monoclinic Sr5Te3SSe in Cm, no. 8; r²SCAN; minimum optical phonon frequency ω_min at the Γ point (imaginary modes negative) 55.70 cm-1